Simulation summary

crystal  symmetry  system  theory  remark  formation energy [eV]
MgZr3N  Pmmm  neutral B interstitial, 30-atom cell, from the pure elements  r2SCAN+SOC  doubtful: it includes the strain energy of another functional's geometry  -0.65
ScCu5  F-43m  neutral Cu vacancy (V(Cu)) (16-fold site), 48-atom host supercell, Cu-rich regime  MACE-MPA-0 (machine-learned potential)  doubtful: a label or description may not fit the structure that was computed  1.43
Hf2CoCu3Al2  P3m1  neutral Hf vacancy (V(Hf)) (8-fold site), 32-atom simulation cell, with respect to the elemental phases  r2SCAN+SOC  doubtful: it includes the strain energy of another functional's geometry  3.68
Zn8S4Se3Te  Pmm2  neutral Se vacancy (site 1 of 2), 32-atom cell, from the pure elements  OFR2  doubtful: it includes the strain energy of another functional's geometry  3.64
Sc2SiO5  I41/amd  neutral Sc vacancy, 32-atom cell, from the pure elements  r2SCAN+rVV10  doubtful: it includes the strain energy of another functional's geometry  14.07
ZrPtGa  P63/mmc  neutral Ga vacancy (V(Ga)), 36-atom simulation cell, with respect to the elemental phases  DFT-PBEsol  doubtful  2.56
CoNi3Ge2Si2  Amm2  neutral interstitial H atom (H(i)), 32-atom simulation cell, with respect to the elemental phases  GAM  doubtful: it includes the strain energy of another functional's geometry  0.61
Y3Sc3IrTe2  P31m  neutral Sc vacancy, 27-atom cell, from the pure elements  PET-OMAD-S (machine-learned potential)  -  1.44